DFT results

The (010) face of germanium(II) selenide (GeSe) (Pnnm) was studied in r2SCAN+D4, where its E_surf equals 0.29 J/m2. Within r²SCAN, the (112) face of Ag7Bi8CsF32 (I4/mmm) (remark: perhaps lowered by a distortion) is found to have an E_surf of 0.32 J/m2. Within r²SCAN, the (110) surface of chalcopyrite ZnSiAs2 (I-42d) is found to have an E_surf of 0.77 J/m2. The (110) face of BBe2N4P (Pc) was studied in r²SCAN (remark: may be polar), where its E_surf equals 2.50 J/m2.